Task: estimate the r2SCAN+rVV10 result for wurtzite GaN with B on 16.7% of the cation sites ((0001) film at +2% biaxial strain, one quasi-random Ga40B8N48 cell) (remark: not checked against measurements).
Answer: a-axis lattice parameter 3.132 angstrom and lattice parameter c 4.972 angstrom

Q: What does B2GP-PLYP-D3(BJ)//ωB97X-D3(BJ) give for the dissociation of an isolated SnBrI molecule into SnI and Br⁻ upon capture of a free electron (remark: not checked against measurements)?
A: The thermodynamic energy threshold E_thr at 0 K is 0.07 eV.

Task: estimate the optB88-vdW//rev-vdW-DF2 result for an adlayer of Cp on Si-terminated C49-TiSi2(021) (axes a < c < b) (1.9 nm² cell) (remark: not checked against measurements).
Answer: ΔEf per adsorbate at 3.7 nm^-2 vs. CH4(g) and H2(g), mean 5.43 eV, ΔEf per adsorbate at 4.2 nm^-2 vs. CH4(g) and H2(g), mean 5.51 eV, ΔEf per adsorbate at 4.7 nm^-2 vs. CH4(g) and H2(g), mean 5.71 eV and ΔEf per adsorbate at 5.3 nm^-2 vs. CH4(g) and H2(g), mean 5.89 eV

Q: What does r2SCAN meta-GGA give for F on O's site next to a vacancy of O in rutile GeO2 (P42/mnm) (in its lowest form at each charge) (remark: the pair may not be bound; not checked against measurements)?
A: The algebraically smallest eigenvalue of Pij, the elastic dipole tensor, in the +3 charge state with EF at the valence-band edge (positive if the crystal expands) is -7.4 eV, the P2 (principal elastic dipole components ordered P1 ≤ P2 ≤ P3, positive = expansive), q = +3, EF = E_VBM is 10.7 eV and the largest eigenvalue of the defect force-dipole tensor at charge +3, with the Fermi level at the valence band edge (positive when the defect expands the lattice) is 25.1 eV.

Task: estimate the r2SCAN+rVV10 result for Ti(OiPr)4 adsorbed on a free monolayer of h-BN (molecular adsorption, coverage 0.74 nm⁻²).
Answer: sum of the net atomic Bader charges over the adsorbate -0.02 e and vacuum level shift ΔE_vac due to adsorption -0.51 eV

Q: What does ωB97M-V//ωB97X-D3(BJ) give for gaseous GaH3(PH3) (name: trihydrido(phosphine)gallium)?
A: The cation ΔE_relax (neutral geometry → loosely bound fragments) is -2.10 eV.

Q: What does RPBE give for aluminum impurity at the CSL Σ3 (111)[1-10] symmetric tilt boundary in face-centred cubic iridium (Γ = 1/0.77 atoms/nm²) (remark: only its sign in r2SCAN was checked against measurements)?
A: The Rice-Wang embrittlement energy per solute atom, signed negative for embrittlers and positive for cohesion enhancers, solute not redistributed after cleavage is -0.12 eV.

Task: estimate the r2SCAN meta-GGA result for an In atom (bonded to 6 O; 3.72 Å from the defect) at interstitial H (charge -1; as H on metal; nearest metals Ga at 1.5 Å, Ga at 3.0 Å, In at 3.0 Å, Ga at 3.1 Å and Ga at 3.2 Å) in amorphous oxide of In and Ga in the atomic ratio 3:1 (remark: such values missed their lab check, which had only other elements; a learned potential made the glass; usually not the lowest form at this charge).
Answer: C_Q(¹¹⁵In) -311 MHz and quadrupolar asymmetry 0.10

Q: What does HSE06 hybrid DFT give for interstitial O2 in amorphous In-Zn-O (In:Zn = 1:3) (void-adjacent site where it sits as triplet O2 in charge state 0, neither O bonded to a metal) (remark: a learned potential made the glass; not checked against measurements, and a related check on crystals missed; one site in one model)?
A: The (0/−2) transition level below the conduction band is 0.33 eV, the (0/−1) acceptor level below the conduction band is 0.29 eV and the (−1/−2) double acceptor level below the conduction band is 0.37 eV.

Q: What does rev-vdW-DF2 give for a lone Ti adatom on free-standing phosphorene-like (puckered) monolayer SnS (remark: the same atoms are lower as another defect; an unsure charge correction; such values missed their lab check)?
A: The (+2/+1) double donor level above the valence band is 0.27 eV, the (+2/+1) double donor level below the conduction band is 1.24 eV and the Fermi-level position of the +2/+1 charge-state transition, with the vacuum level as zero is -4.53 eV.

Task: estimate the PBEsol ΔSCF on r2SCAN+rVV10 geometries result for an O atom (bonded to C, and to Al of the surface; one of 2 alike) of intact adsorbed CO2 on clean (110)-oriented NiAl surface (adsorbate coverage of 1.08 per nm²) (remark: not checked against measurements; at best metastable, as a reacted form is lower).
Answer: O 1s CLS vs. C-bonded O in gas-phase CO2 (WF of the adsorbate-free surface added) -5.39 eV

Task: estimate the transition-state theory on PBEsol with r2SCAN+rVV10's prefactor result for a single Ag adatom on Ag(100) (remark: the same calculation in r2SCAN+rVV10 missed its lab check on barriers).
Answer: hopping rate per path in the easiest direction at 25 °C 740 s⁻¹, hopping rate per path in the easiest direction at 100 °C 61000 s⁻¹, hopping rate per path in the easiest direction at 250 °C 9.3e+06 s⁻¹ and hopping rate per path in the easiest direction at 400 °C 1.5e+08 s⁻¹